Computed values

SiCl2CH3(ads) → CH3(ads) + SiCl2(ads) on Mo(110) by r2SCAN+rVV10//rev-vdW-DF2 (remark: not checked against measurements) => ΔE of reaction with adsorbates at infinite separation 0.00 eV
amorphous SiO2 with 4.1 OH per nm², reaction O-H* + HfI4 → O-HfI3* + HI at a full inhibitor layer of butylphosphonic acid (bound by BuPO3H2 + OH* → PC4H10O3* + H2O; 3.4 per nm²), 1.45 nm² cell by optB88-vdW//r2SCAN+rVV10 (remark: not checked against measurements; one patch of a glass that a learned potential made; the separated products may be too high; the slab has a lower form) => ΔE, separated reactants → separated products 0.25 eV
CH3C(CH)CH3* → CH3C(C)CH3* + H* on Ru(0001) by rev-vdW-DF2 (remark: not checked against measurements) => ΔE of reaction with adsorbates at infinite separation -0.51 eV
reaction Cu(hfac)(cod)* + H* → Cu(cod)* + Hhfac* on Cu(111), Hhfac: hexafluoroacetylacetone (enol), cod: 1,5-cyclooctadiene, hfac: hexafluoroacetylacetonate by r2SCAN+rVV10//rev-vdW-DF2 (remark: this method puts whole depositions too far uphill) => ΔE of reaction with adsorbates at infinite separation 0.20 eV
Ti(NH3)F3* → Ti(NH2)F3* + H* on N/Ti-terminated TiN(100) by RPBE//rev-vdW-DF2 (remark: this method puts whole depositions too far uphill) => ΔE of reaction with adsorbates at infinite separation -0.56 eV